{"formula": "Ta2Si (tantalum silicide)", "sg": "I4/mcm", "case": "+2% biaxial strain in (100), no Poisson relaxation", "xc": "MACE-MPA-0 (machine-learned potential)", "min. optical phonon freq. at Γ (imag. as negative) [cm⁻¹]": 77.94}
{"formula": "Ba2PbTiO6 (barium lead titanium oxide)", "sg": "Pmm2", "xc": "PBEsol", "average electron effective mass [m_0]": 0.30}
{"formula": "bct Sn", "sg": "I4/mmm", "measured": "Sn (I41/amd): Young's modulus 49.9 GPa (cast); Sn (β-Sn (white), I41/amd): shear modulus 19.9 GPa", "xc": "rVV10", "density of states N(E) averaged over approximately EF ± 0.2 eV [states/eV per atom]": 0.588, "mean Fermi velocity ⟨vF⟩ [10⁵ m/s]": 13.98, "isotropic shear modulus μ (Hill approximation) [GPa]": 9.28, "modulus of elasticity (Hill average) [GPa]": 25.97, "elastic stiffness constant C11 [GPa]": 46.06, "elastic stiffness constant C12 [GPa]": 39.36}
{"formula": "ZrNbN2 (zirconium niobium nitride)", "sg": "R-3m", "xc": "PW91", "density of states N(E) averaged over approximately EF ± 0.2 eV [states/eV per atom]": 0.376, "mean Fermi velocity ⟨vF⟩ [10⁵ m/s]": 8.074}
{"formula": "Ba2CaMoO6 (barium calcium molybdenum oxide)", "sg": "Fm-3m", "xc": "r2SCAN", "E_form [eV/atom]": -2.99}
{"formula": "ordered In0.5Ga0.5As0.5Sb0.5", "sg": "Pmm2", "case": "-0.75% (010) biaxial strain", "xc": "r2SCAN", "computed energy gap [eV]": 0.00}
{"formula": "YAlO3 (yttrium aluminum oxide)", "sg": "Imma", "measured": "YAlO3 (perovskite structure, Pnma): longitudinal speed of sound 8.12 km/s (polycrystal), transverse speed of sound 4.57 km/s (polycrystal)", "xc": "MACE-MPA-0 (machine-learned potential)", "isotropic shear modulus μ (Hill approximation) [GPa]": 82.04, "modulus of elasticity (Hill average) [GPa]": 213.5, "energy per atom referenced to the Pm-3m structure [meV atom⁻¹]": -93.79, "νH": 0.301, "isotropic aggregate VP [km/s]": 7.429, "transverse elastic wave velocity in the polycrystal [km/s]": 3.963}
{"formula": "MgSnSi2O7", "sg": "C2", "xc": "PBE", "remark": "doubtful", "mh* (harmonic average over directions) [m_0]": 2.343}
{"formula": "ordered Mg0.75Zn0.25O", "sg": "P4/mmm", "case": "uniaxial [001] strain of -1.2%", "xc": "PET-OMat-S (machine-learned potential)", "V/N [Å³ per atom]": 9.7}
{"formula": "Mn2AlB2 MAB phase", "sg": "Cmmm", "case": "-1.6% uniaxial strain along [100]", "xc": "PET-OMat-S (machine-learned potential)", "strain energy Es [meV atom⁻¹]": 2.832, "applied uniaxial stress (σ > 0 for tension) [GPa]": -6.325}
{"formula": "Ag3Cu3N2 (silver copper nitride)", "sg": "P-4m2", "case": "+1.5% strain along the [110] axis, no transverse cell relaxation", "xc": "PBE", "mh* (harmonic average over directions) [m_0]": 0.285, "strain energy Es [meV atom⁻¹]": 1.296, "applied uniaxial stress (σ > 0 for tension) [GPa]": 1.758}
{"formula": "ordered Ga0.5Al0.5Sb", "sg": "R3m", "case": "-4.5% strain along the [11-20] axis, no transverse cell relaxation", "xc": "PET-OMat-S (machine-learned potential)", "strain energy Es [meV atom⁻¹]": 18.84, "applied uniaxial stress (σ > 0 for tension) [GPa]": -4.557}
{"formula": "ScHO2", "sg": "Cmc21", "xc": "r2SCAN+rVV10", "V/N [Å³ per atom]": 10.5}
{"formula": "CsInCl2 (cesium indium chloride)", "sg": "Cmcm", "xc": "PET-MAD-S 1.6 (machine-learned potential)", "min. optical phonon freq. at Γ (imag. as negative) [cm⁻¹]": -82.86}
{"formula": "Sr4SSe3", "sg": "R-3m", "case": "-0.5% uniaxial strain along [11-20]", "xc": "PBE", "mh* (harmonic average over directions) [m_0]": 0.464, "strain energy Es [meV atom⁻¹]": 0.170, "applied uniaxial stress (σ > 0 for tension) [GPa]": -0.317}
{"formula": "Mn2NiPd", "sg": "P4/mmm", "xc": "r2SCAN", "E_form [eV/atom]": -0.34}
{"formula": "VTa2NbO8 (vanadium tantalum niobium oxide)", "sg": "Imm2", "xc": "optB88-vdW", "magnetic moment per atom [μB per atom]": 0.25}
{"formula": "TaSbO5", "sg": "Pm", "xc": "GW (G0W0 from PBE)", "computed energy gap [eV]": 2.93}
{"formula": "ScInN2", "sg": "R-3m", "xc": "PBE", "E_form [eV/atom]": -0.74}
{"formula": "ordered Ga0.5Al0.5P", "sg": "P-4m2", "xc": "PBEsol", "volumetric mass density [g/cm³]": 3.246, "average nearest-neighbour interatomic distance [Å]": 2.361, "lattice constant a [Å]": 3.860, "length of lattice vector c [Å]": 10.89, "mean P-site bond distance (CN = 4) [Å]": 2.362}
{"formula": "Au3Ag3Sn2 intermetallic", "sg": "Pmm2", "case": "P = 10 GPa", "xc": "MS2", "computed energy gap [eV]": 0.00}
{"formula": "GaSb-I", "xc": "LDA", "V/N [Å³ per atom]": 27.8}
{"formula": "AlW3Mo4", "sg": "P2", "xc": "PBEsol", "V/N [Å³ per atom]": 15.4}
{"formula": "Cd3CTe", "sg": "Pmmm", "case": "P = 4 GPa", "xc": "PBE", "V/N [Å³ per atom]": 22.1}